Simulation summary

With r2SCAN, we obtain for La6InAgZn4 (I4/mmm) (+1.2% uniaxial strain along [001]) a volume of 27.5 A^3/atom.
With SevenNet-l3i5 (machine-learned potential), we obtain for Mn2Bi (P4/nmm) (remark: not the ground state) a volume of 18.8 A^3/atom.
Calculations on AgAuTe2 (C2/m) with r2SCAN yield a volume of 27.4 A^3/atom.
Calculations on Cs3Rb2CuSb2 (R-3m) with PBEsol yield a volume of 40.3 A^3/atom.